Calculated properties

Crystal; Symmetry; System; Method; Remark; Result
otherwise clean GaSb(110); -; "reaction PH2* + H* → PH* + H2(g) (elimination from an adsorbed fragment; the group's H leaves with the other site's H) at two bonded surface atoms (Ga-PH2 and Sb-H), 1.58 nm² cell"; HSE06-D3(BJ)//r2SCAN+rVV10; not checked against measurements; "reaction energy (to the separated products) 0.58 eV; reaction energy (to the adsorbed products, before desorption) 0.47 eV; desorption energy of the gaseous product 0.11 eV"
hydroxylated (0001) surface of α-Al₂O₃ with a bridging OH density of 15.3 nm⁻²; -; "Ga atom (in Cl3Ga; bonded to 3 Cl, and to O of the surface; one of 2 alike) of reacted Ga2Cl6 (split into 2 × Cl3Ga (on O)), coverage 0.73 per nm²"; r2SCAN ΔSCF on r2SCAN+rVV10 geometries; "its lab check passed, but had no case like this; its calibration, in a metal, may not carry over; other products may be lower"; core-level Ga 2p3/2 binding energy (from the vacuum level of the adsorbate-free surface, calibrated to one measured line) 1122.81 eV
amorphous In-Ga-Zn oxide (In:Ga:Zn = 2:3:1); -; "O atom (bonded to 2 In and 1 Ga; 3.83 Å from the defect) at interstitial H (charge +1; as a hydroxyl; nearest metals Ga at 2.4 Å, Ga at 2.5 Å, Ga at 3.2 Å, Ga at 3.2 Å and In at 3.5 Å)"; r2SCAN; "such values missed their lab check; a learned potential made the glass; includes a lasting rearrangement of the glass"; "quadrupole coupling C_Q of ¹⁷O 4.61 MHz; field-gradient asymmetry η 0.58"
m-hafnium dioxide; -; tin at the hafnium position neighboring tin at the hafnium position, in its lowest form at each charge; HSE06; not checked against measurements; "lowest principal value of the elastic dipole (positive if it expands the crystal) (charge -2, Fermi level at the valence band top) 14.3 eV; middle principal value of the elastic dipole (positive if it expands the crystal) (charge -2, Fermi level at the valence band top) 17.7 eV; highest principal value of the elastic dipole (positive if it expands the crystal) (charge -2, Fermi level at the valence band top) 31.5 eV"
product complex of the gas-phase ligand exchange Ru(Me-amd)2(CO)2 + AlCl3 → Ru(Me-amd)Cl(CO)2 + Al(Me-amd)Cl2; -; "singlet; Me-amd: N,N'-dimethylacetamidinate"; PW6B95-D3(BJ)//ωB97X-D3(BJ); not checked against measurements; enthalpy at 298 K relative to the separated reactants -206.1 kJ/mol
4H-carborundum; -; molybdenum at the silicon position, 4H polytype, charge 0, spin 1, on the quasi-cubic site of Si, about C3v symmetry, nucleus: C with 4 Si at 1.88 to 1.89 Å, 4.35 Å from the atom with the most spin, mean of 6 alike; r2SCAN on HSE06 geometries; in a test radical the isotropic part was over 25% off the all-electron value; "isotropic ¹³C hyperfine coupling a 1.72 MHz; axial ¹³C hyperfine coupling b (A∥ = a + 2b) 0.32 MHz"
Al at the Ru(0001)/TiN(001) coincidence interface; -; one solute atom per 1.01 nm², matched at 16:11 surface cells, rotated by 4.3°, TiN strained by 3.1% and -0.2%; r2SCAN; "not checked against measurements; an idealized interface, with no sites tried inside the TiN"; free-surface segregation energy from a substitutional site in bulk Ru (negative if bound) (solute on the Ru fracture surface) -1.07 eV
monoclinic indium gallium zinc oxide; P2/m, #10; antisite gallium on the zinc sublattice neighboring the indium vacancy, with its cations ordered, on the In site with 6 O neighbours at a mean 2.19 Å, net spin 1 μB at charge -1 and 0 μB at charge -2; DD-r2SCAN + one-dimensional multiphonon theory with HSE06 coupling; "from an extrapolated curve; such values missed their lab check badly, and real capture can be far faster"; direct multiphonon capture cross-section at 300 K (hole capture at charge -2) 4.1e-15 cm²
H-covered (111) surface of diamond; -; reaction SiH3(g) + H* → SiH4(g) (abstraction by a radical) at a surface C atom, 0.88 nm² cell; rev-vdW-DF2//r2SCAN+rVV10; r2SCAN+rVV10 missed its lab check on barriers; "activation barrier (from the adsorbed state) 0.53 eV; transition-state energy (relative to the separated reactants) 0.35 eV; reverse barrier (from the adsorbed products) 0.07 eV; overall barrier (largest rise from any state to a later one, desorption included) 0.63 eV"
RuO2; P42/mnm; interstitial S, under 1 bar of S2, if no compound forms; r2SCAN; "not checked against measurements; run without spin, though r2SCAN would give the crystal moments"; "log10 of the solubility in S atoms per host atom (100 °C) -44.6; log10 of the solubility in S atoms per host atom (400 °C) -27.2; log10 of the solubility in S atoms per host atom (800 °C) -19.1"
Ti(N(CH3)2)2Cl2 adsorbed on Al-terminated γ-TiAl(110) precovered with 5.8 C2H5 per nm²; -; 1.37 nm² cell; rev-vdW-DF2; "the surface itself rearranges; may include a further rebuilding of the surface"; "net Bader charge on the adsorbate 0.01 e; work function change on adsorption 0.34 eV; highest harmonic wavenumber of the adsorbate 3025 cm-1"
Si-N cleavage reaction in silicon nitride wet etching by aqueous OH⁻ (model cluster Si(NH₂)₃-NH₂); -; 4 further explicit waters, etchant at 1 mol/L, associative path; ωB97M-V/C-PCM//B3LYP-D4; "this method missed its lab check; ωB97M-V's Si-N barriers are far below those from measured etch rates"; "Gibbs energy barrier at 25 °C (largest rise from the reactants or any minimum reached first) 70.7 kJ/mol; log10 of the Eyring rate per bond in s⁻¹ (25 °C, 1 mol/L of etchant) 0.4"
non-crystalline Y₂O₃; -; one He atom, at one cell's lowest site, centred 2.25 Å from the nearest atom of the undisturbed glass, closest contact He to Y 2.32 Å; r2SCAN on r2SCAN+rVV10 geometries; "not checked against measurements; a learned potential made the glass"; solution energy (from the free gas, negative if bound) 0.45 eV
1T-hafnium(IV) sulfide; P3̄m1, #164; interstitial nitrogen atom; r2SCAN+rVV10 with HSE06 band edges; a lower state may be missing; "highest stable charge 1 e; lowest stable charge -1 e"
OH-terminated α-cristobalite SiO₂(101) with 4.9 single Si-OH groups per nm²; -; band of the Si-H stretch of SiH bonded to two N and O (one mode per cell) at the reacting site after the step O-SiMe3* + SiH(NMe2)3 → O-SiH(NMe2)2* + SiMe3(NMe2) (earlier: SiMe3(NMe2) binds at O-H and loses NMe2 as HNMe2), 1.6 nm² cell; rev-vdW-DF2; "such values missed their lab check in r2SCAN+rVV10; the product may have lower forms"; harmonic wavenumber 2195 cm-1
amorphous oxide with a metal composition of In:Ga:Zn = 5:1:6; -; "O atom (neighbours Zn at 1.88 Å (which has 3 O), Zn at 2.01 Å (4 O), Zn at 2.02 Å (4 O), Zn at 2.10 Å (4 O); 2.3 Å from the defect) at an O vacancy with one H 4.0 Å away (charge 0; as H on metal; the missing O was bonded to 4 Zn; the metals nearest to the vacant site are Zn at 1.7 Å, Zn at 1.9 Å, Zn at 2.0 Å, In at 2.5 Å and Zn at 3.2 Å)"; HSE06 on r2SCAN geometries; "not checked against measurements; a learned potential made the glass; it may ionize in a larger cell; this form is never the stable one in HSE06"; "isotropic ¹⁷O hyperfine coupling -32.4 MHz; principal ¹⁷O hyperfine value (smallest in size) -21.4 MHz; principal ¹⁷O hyperfine value (middle in size) -21.6 MHz; principal ¹⁷O hyperfine value (largest in size) -54.2 MHz"